Simulation summary

We ran r²SCAN on HSE06 geometries on hydrogen in an interstitial position complexed with hydrogen in an interstitial position ($\mathrm{H_{i}}$–$\mathrm{H_{i}}$) in BN (F$\bar{4}$3m) (charge +1, spin 1/2, about C3v symmetry, nucleus: N with 4 B at 1.51 to 1.58 Å, 2.01 Å from the atom with the most spin, mean of 3 alike) (remark: this charge is never the stable one; in a test radical the isotropic part was over 25% off the all-electron value) and found that its a$_{iso}$(¹⁴N) is 7.28 MHz and its ¹⁴N dipolar HFCC A$_{dip}$ (A∥ = A$_{iso}$ + 2A_dip) is 2.73 MHz.

When As on N's site next to Cd on Ga's site in wurtzite GaN (P63mc) (charge 0, spin 1/2, about Cs symmetry, nucleus: N with 3 Ga at 1.90 to 1.92 Å and 1 Cd at 2.12 Å, 3.47 Å from the atom with the most spin, mean of 3 alike) is calculated with DD-PBE0 on HSE06 geometries, the a$_{iso}$(¹⁴N) is 4.90 MHz, the ¹⁴N dipolar HFCC A$_{dip}$ (A∥ = A$_{iso}$ + 2A_dip) is 3.74 MHz, the ¹⁴N nuclear quadrupole coupling constant is -0.65 MHz and the spin density integrated over the atom's Voronoi cell is 0.068 electrons.

We ran DD-PBE0 on HSE06 geometries on a native nitrogen interstitial complexed with a native nitrogen interstitial ($\mathrm{N_{i}}$–$\mathrm{N_{i}}$) in AlN (charge +1, spin 1/2, about C1 symmetry, nucleus: N with 1 N at 1.39 Å and 3 Al at 1.88 to 1.97 Å, 2.38 Å from the atom with the most spin) and found that its a$_{iso}$(¹⁴N) is 3.79 MHz, its ¹⁴N dipolar HFCC A$_{dip}$ (A∥ = A$_{iso}$ + 2A_dip) is 3.45 MHz, its ¹⁴N nuclear quadrupole coupling constant is 5.24 MHz and its spin density integrated over the atom's Voronoi cell is 0.055 electrons.